Compound, Symmetry, Functional, Cell length a [Å], c-axis lattice parameter [Å]
HgCd5S3Te3, P3m1, DFT-r2SCAN, 4.402, 21.66